Computed values

compound; case; functional; remark; initial-state In 1s binding-energy shift (relative to its element's mean in the defect-free film) [eV]; initial-state In 1s binding-energy shift (relative to the same atom without the defect) [eV]
amorphous InGaO_x (In/Ga = 3/1); "In atom (bonded to 6 O; to 7 O without the defect; 2.58 Å from the defect) at interstitial H (charge +1; as a hydroxyl; nearest metals Ga at 2.5 Å, In at 2.5 Å, In at 2.6 Å, In at 2.6 Å and In at 3.1 Å)"; r2SCAN; "not checked against measurements; a learned potential made the glass; without the cell's charged background, about 0.2 eV higher per unit of positive charge; with the core hole its sign may differ"; -0.05; -0.18
amorphous In-Ga oxide (In:Ga = 2:1); "In atom (bonded to 6 O; 2.91 Å from the defect) at interstitial H (charge +1; as a hydroxyl; nearest metals Ga at 2.4 Å, In at 2.6 Å, Ga at 2.9 Å, In at 2.9 Å and In at 3.1 Å)"; r2SCAN; "not checked against measurements; a learned potential made the glass; without the cell's charged background, about 0.2 eV higher per unit of positive charge; with the core hole its sign may differ"; -0.04; 0.11